DFT results

Formula; Symmetry; Theory; Remark; Highest optical phonon frequency at Γ [1/cm]
SnAgGe; F-43m; r2SCAN; without LO-TO splitting; 133